First-principles data

At the transition-state theory with Eckart tunneling on PBE0-D3(BJ)//ωB97X-D3(BJ) level, the vapor-phase ligand metathesis of SiF3CH3 with Al(CH3)3 giving SiF2(CH3)2 and Al(CH3)2F (remark: not checked against measurements) shows a log10 of the rate constant in cm³ molecule⁻¹ s⁻¹ (100 °C, high-pressure limit) of -22.3, a log10 of the rate constant in cm³ molecule⁻¹ s⁻¹ (200 °C, high-pressure limit) of -20.8, a log10 of the rate constant in cm³ molecule⁻¹ s⁻¹ (300 °C, high-pressure limit) of -19.8 and a log10 of the rate constant in cm³ molecule⁻¹ s⁻¹ (400 °C, high-pressure limit) of -19.0.
According to r2SCAN on r2SCAN+rVV10 geometries, an N atom (bonded to 2 C and Hf) of intact adsorbed Hf(NEtMe)4 on bare β-Si3N4(0001) (coverage 0.67 per nm²) (remark: the surface is metastable, as it has a lower form; partly dissociated, with a bond stretched by over 18%) has a Bader charge of N (ground state) of -1.26 e, a Bader charge of N (with the core hole, counting its charge) of -1.19 e and an adsorbate's gain of Bader electrons with the core hole (which overstates the charge transfer) of 0.26.
According to DFT (r2SCAN), Ga migration by the vacancy mechanism in RuTi (Pm-3m) (on Ti's site, paired with a vacancy of Ti) (remark: this method missed its lab check; an upper bound) has an activation energy of diffusion at a fixed vacancy concentration of 2.82 eV.
At the DD-PBE0 on HSE06 geometries level, Mg on B's site next to interstitial H in h-BN (P63/mmc) (at the measured lattice, charge -1, spin 1/2, about Cs symmetry, nucleus: Mg with 4 N at 1.95 to 2.25 Å and 1 H at 2.07 Å, part of the defect, 2.36 Å from the atom with the most spin) (remark: this charge is never the stable one; the isotropic part lacks core polarization) shows an isotropic ²⁵Mg hyperfine coupling a of -56.9 MHz and an axial ²⁵Mg hyperfine coupling b (A∥ = a + 2b) of -4.22 MHz.
At the DFT (r2SCAN) level, an H atom (neighbours Zn at 1.57 Å (which has 3 O), In at 2.08 Å (5 O); nearest O at 2.38 and 2.53 Å) at an O vacancy holding one H (charge -1; as H on metal; the missing O was bonded to 3 In and 1 Zn; nearest metals In at 2.0 Å, In at 2.0 Å, Zn at 2.3 Å, In at 2.7 Å and Zn at 3.2 Å) in amorphous indium gallium zinc oxide with an atomic ratio of In:Ga:Zn = 4:2:3 (remark: such values missed their lab check, which had only other elements; a learned potential made the glass; it may ionize in a larger cell; metals trap two of the electrons, and in HSE06 such forms are almost never as stable as charge +1) shows a quadrupole coupling C_Q of ²H of 0.066 MHz and a field-gradient asymmetry η of 0.20.
At the HSE06 ΔSCF on r2SCAN+rVV10 geometries level, a surface Zr atom (bonded to 6 O, and to C of the adsorbate; 0.9 Å below the adsorbate-free surface's top heavy atom) beside intact adsorbed GaEt3 on bare m-ZrO2(-111) surface (coverage 0.75 per nm²) (remark: its lab check passed, but had no case like this; less sure for a transition metal in a compound) shows a core-level Zr 3d5/2 binding-energy shift (relative to the substrate's own line) of 0.06 eV.
At the DFT (r2SCAN) level, lithium niobium oxide (LiNbO3) (R3c) (LiNbO3-type structure, in biaxial tension in (11-20), equal strains in the plane, free along its normal) (remark: past the first instability in r2SCAN) shows a stiffness of the softest long-wavelength acoustic wave (at 8% biaxial strain) of -20.0 GPa and a stiffness of the softest long-wavelength acoustic wave (at 12% biaxial strain) of -87.2 GPa.
At the DFT (r2SCAN) level, ZnO (P63mc) with B on 1.39% of the Zn sites (5.9×10²⁰ cm⁻³) (periodic array of neutral dopants, at the undoped r2SCAN lattice, no spin-orbit coupling) (remark: the same calculation in HSE06 missed its lab check) shows a Fermi level above the valence band edge of 2.077 eV, a rise of the absorption edge of 0.932 eV, an optical effective mass of the electrons of 0.398 m_e and a unscreened plasma energy of 1.43 eV.
At the HSE06 on r2SCAN geometries level, an O atom (bonded to 4 In; to 3 In without the defect; 3.50 Å from the defect) at interstitial H (charge -1; as a hydroxyl; nearest metals In at 2.5 Å, In at 2.7 Å, In at 2.8 Å, In at 2.9 Å and In at 2.9 Å) in In2O3 (amorphous) (remark: such values missed their lab check; a learned potential made the glass; it may ionize in a larger cell; metals trap two of the electrons, and in HSE06 such forms are almost never as stable as charge +1; includes a lasting rearrangement of the glass) shows a quadrupole coupling C_Q of ¹⁷O of -3.16 MHz.
At the DD-r2SCAN level, the Au_Si-Ga_Si complex in Si (net spin 1 μB at charge -1 and 0 μB at charge -2) shows a transition level above valence band (-1/-2) of 1.11 eV and a transition level below conduction band (-1/-2) of 0.04 eV.
At the level of a collision-limit estimate on r2SCAN-D4//PBE0-D3(BJ), the gas-phase reaction InMe2(SiH3) → InMe2 + SiH3 (remark: not checked against measurements) shows a log10 of an upper bound on the high-pressure rate constant in s⁻¹ (200 °C) of -8.6, a log10 of an upper bound on the high-pressure rate constant in s⁻¹ (300 °C) of -4.0 and a log10 of an upper bound on the high-pressure rate constant in s⁻¹ (400 °C) of -0.7.
According to r2SCAN+rVV10, XeF2 on an otherwise clean Ta(110) surface (coverage 0.81 per nm², reacted: split into Xe (unbound) and 2 × F (on Ta), 2 Xe-F bonds opened) has a nonlocal dispersion term of the adsorption energy of -0.30 eV.